DFT results

Within r2SCAN, the lithium titanium oxide Li₅Ti₈O₁₆ (P1) is found to have a B0 of 166 GPa.
Within r2SCAN+rVV10, HgIn2Se4 (P-42m) is found to have a B0 of 37 GPa.
the tantalum molybdenum nitride TaMo₄N₃ (P6̄m2) was studied in r2SCAN, where its B0 equals 328 GPa.
Within r2SCAN, the iron tin antimonide Fe₂Sn₃Sb (Fmm2) is found to have a B0 of 76 GPa.
SnAs2Te4 (R-3m) was studied in r2SCAN+rVV10, where its B0 equals 36 GPa.
Within r2SCAN+rVV10, ZnSiSe₃ (Cm) is found to have a B0 of 39 GPa.
CrAlGe (Fdd2) was studied in r2SCAN, where its B0 equals 86 GPa.
Within PBEsol, Zr3Mo3GeC5 (R3m) is found to have a B0 of 256 GPa.
Na4Ga3Ge3O12Br (P-43n) was studied in r2SCAN, where its B0 equals 56 GPa.
Cs2NiTe2 (C2) was studied in r2SCAN+rVV10, where its B0 equals 13 GPa.
MgAg₂GeTe₄ (Pc) was studied in r2SCAN+rVV10, where its B0 equals 43 GPa.
Within PBEsol, the silver oxide AgO (C2/c) is found to have a B0 of 75 GPa.